NbC in Fm-3m, Cu migration by the vacancy mechanism, on Nb's site, paired with a vacancy of Nb; DFT-r2SCAN (remark: not checked against measurements); solute–vacancy binding energy (positive = attractive) -0.06 eV
monoclinic HfO2 in P21/c, Ti on Hf's site next to interstitial H, in its lowest form at each charge; DFT-HSE06 (remark: not checked against measurements); (+1/0) defect level above the top of the valence band 3.32 eV; pressure coefficient of ε(+1/0) − EV 7 meV/GPa; shift per unit pressure of the (+1/0) trap depth measured from the conduction band edge, EC − ET -6 meV/GPa